{"compound": "gas-phase oxidative addition WCp2 + HCl → WHCp2Cl", "method": "transition-state theory with Eckart tunneling on ωB97M-V//ωB97X-D3(BJ)", "remark": "this method missed its lab check on rates; needs a change of spin, so may be far slower; overstated, as the saddle lies below the reactants; may be far slower at low pressure; strong spin-orbit coupling is left out", "triplet-channel log_10(reaction probability per collision) at 100 °C and p → ∞": -2.3, "triplet-channel log_10(reaction probability per collision) at 200 °C and p → ∞": -2.6, "triplet-channel log_10(reaction probability per collision) at 300 °C and p → ∞": -2.7, "triplet-channel log_10(reaction probability per collision) at 400 °C and p → ∞": -2.8}
{"compound": "clean (110) surface of GaP", "system": "etch step *Ga + *PH2 + HBr(g) → *Ga-Br + PH3(g) (HBr turning PH2 into PH3; once the site has reacted with 2 HBr), 1.25 nm² surface cell", "method": "RPBE//r2SCAN+rVV10", "remark": "not checked against measurements", "adsorption energy of the unreacted molecule (negative = exothermic) [eV]": 0.11, "reaction energy ΔE = E(separated products) − E(separated reactants) [eV]": 0.15, "overall reaction energy at the most favorable site found, separated reactants to separated products [eV]": -0.94, "reaction energy before product desorption, relative to the separated reactants [eV]": 0.13}
{"compound": "α-quartz silica", "system": "(C_O–F_O) defect complex, total magnetic moment 0 μB for q = +3 and 1 μB for q = +2", "method": "r2SCAN meta-GGA", "remark": "one charge is never the lowest (negative U); the pair isn't bound at some charges; an unsure charge correction; such values missed their lab check", "Franck–Condon energy EFC in final charge state +3, from the ground-state geometry of initial charge state +2 [eV]": 1.46, "dimensionless Huang–Rhys coupling constant S for the defect relaxing in charge state +3 from its charge +2 geometry": 25, "accepting-mode phonon energy ħΩ for charge state +3, along the +3/+2 configuration coordinate [meV]": 51, "Franck–Condon energy EFC in final charge state +2, from the ground-state geometry of initial charge state +3 [eV]": 1.55, "dimensionless Huang–Rhys coupling constant S for the defect relaxing in charge state +2 from its charge +3 geometry": 26, "accepting-mode phonon energy ħΩ for charge state +2, along the +3/+2 configuration coordinate [meV]": 52}
{"compound": "amorphous In-Ga-Zn oxide (In:Ga:Zn = 4:1:1)", "system": "O atom (bonded to 4 In at 2.08 to 2.47 Å), defect-free, quenched sample 7", "method": "r2SCAN with semicore states", "remark": "such values missed their lab check; a learned potential made the glass", "NQCC C_Q for ¹⁷O [MHz]": -2.46}
{"compound": "(2×1)-reconstructed Si(100) surface with each dimer atom capped by a single H", "system": "band of the Si-H stretch of SiH bonded to three Si (4 modes per cell) at the reacting site before the step Si-H* + Hf(OMe)4 → Si-Hf(OMe)3* + MeOH, cell area 1.2 nm²", "method": "DFT (PBEsol)", "average length of the stretching bonds [angstrom]": 1.506}
{"compound": "Nb diffusion along the coincidence interface of Ru(0001) with Ti-terminated TiN(111)", "system": "matched at 16:13 surface cells, rotated by 13.9°, TiN strained by 0.3% and 0.3%", "method": "RPBE", "remark": "the same calculation in r2SCAN missed its lab check; an idealized interface", "ΔE for moving the solute from its most stable bulk Ru site to the segregation site (negative = downhill) [eV]": -0.17}
{"compound": "anatase titanium dioxide", "system": "point defect Cr_Ti, charge +2, spin 1, about Cs symmetry, nucleus: Cr with 6 O at 1.62 to 2.06 Å, part of the defect and with the most spin", "method": "PBEsol on HSE06 geometries", "remark": "transition-metal guests' couplings missed their lab check; a lower, rearranged state exists; the ground state is unsure; not a gapped ground state in this method; the orbital term is left out, and may be large", "A_iso(⁵³Cr) [MHz]": 15.4, "b(⁵³Cr) (hyperfine convention A∥ = a_iso + 2b) [MHz]": 13.1}
{"compound": "fluorinated monoclinic HfO2(001), with 7.6 bridging F per nm²", "system": "N atom (bonded to 2 H and C, and to Hf of the surface; donating an H bond to O) of intact adsorbed aniline, coverage 0.95 per nm²", "method": "HSE06 ΔSCF on r2SCAN+rVV10 geometries", "remark": "its lab check passed, but had no case like this; one of several forms of this termination; the surface is metastable, as it has a lower form", "N 1s binding energy (referenced to the vacuum level of the adsorbate-free surface, calibrated to one measured line) [eV]": 405.97}